Simulation summary

- cubic Y2O3 (space group Ia-3), Zr on Y's site next to Zr on Y's site, charge -1, spin 1/2, on the Y site with 6 O at a mean 2.28 Å and the Y site with 6 O at a mean 2.28 Å, about C1 symmetry, nucleus: Zr with 6 O at 2.10 to 2.81 Å, part of the defect, 3.49 Å from the atom with the most spin: PBEsol on HSE06 geometries (remark: not checked against measurements) CQ(⁹¹Zr) -53.6 MHz
- monoclinic ZrO2, complex formed by silicon on the zirconium site and germanium on the zirconium site, charge +1, spin 1/2, about C1 symmetry, nucleus: Zr with 7 O at 2.00 to 2.44 Å, 2.12 Å from the atom with the most spin: HSE CQ(⁹¹Zr) 40.6 MHz, asymmetry of the EFG tensor 0.37, spin-up minus spin-down electron count in the atom's Voronoi cell -0.015 electrons, PAW-sphere s spin population of the atom -0.003 electrons, PAW-sphere p spin population of the atom -0.001 electrons, Nd↑ − Nd↓ in the atom's PAW sphere -0.010 electrons
- α-Al2O3 (space group R-3c), complex formed by hydrogen in an interstitial position and zirconium on the aluminum site, charge +1, spin 1/2, about C1 symmetry, nucleus: Zr with 1 H at 1.93 Å and 6 O at 1.99 to 2.14 Å, part of the defect, 1.93 Å from the atom with the most spin: DD-PBE0 on HSE06 geometries (remark: this charge is never the stable one) CQ(⁹¹Zr) -5.03 MHz, spin-up minus spin-down electron count in the atom's Voronoi cell 0.108 electrons
- monoclinic HfO2, complex formed by zirconium on the hafnium site and nitrogen on the oxygen site, charge 0, spin 1/2, on the O site with 3 Hf at a mean 2.08 Å, about C1 symmetry, nucleus: Zr with 6 O at 2.04 to 2.25 Å and 1 N at 2.19 Å, part of the defect, 2.19 Å from the atom with the most spin: r2SCAN on HSE06 geometries (remark: this charge is never the stable one) CQ(⁹¹Zr) -30.1 MHz, spin-up minus spin-down electron count in the atom's Voronoi cell -0.009 electrons
- A-La2O3, complex formed by zirconium on the lanthanum site and fluorine on the oxygen site, charge -1, spin 1/2, on the O site with 6 La at a mean 2.73 Å, about C1 symmetry, nucleus: Zr with 5 O at 2.05 to 2.20 Å, part of the defect, 4.22 Å from the atom with the most spin: PBEsol on HSE06 geometries (remark: the cell is far too small for this state) CQ(⁹¹Zr) -67.8 MHz, spin-up minus spin-down electron count in the atom's Voronoi cell 0.008 electrons
- HfZrO4 (space group Pc), Sr on Hf's site next to a vacancy of O, polar orthorhombic phase, Hf and Zr in alternate (001) planes, charge +1, spin 1/2, on the O site with 2 Hf and 1 Zr at a mean 2.11 Å, about C1 symmetry, nucleus: Zr with 7 O at 2.07 to 2.26 Å, 2.07 Å from the atom with the most spin: PBEsol on HSE06 geometries (remark: this charge is never the stable one) CQ(⁹¹Zr) -26.5 MHz, spin-up minus spin-down electron count in the atom's Voronoi cell -0.004 electrons